crystal	space group	method	result
ordered SnSe₀.₅S₀.₅	Pmn2₁	r²SCAN+rVV10	mean phonon frequency (Sn) 92 cm-1; mean phonon frequency (Se) 127 cm-1; mean phonon frequency (S) 200 cm-1
CuPtPS2	Cmc21	r2SCAN	mean phonon frequency (Cu) 138 cm-1; mean phonon frequency (Pt) 148 cm-1; mean phonon frequency (P) 369 cm-1; mean phonon frequency (S) 301 cm-1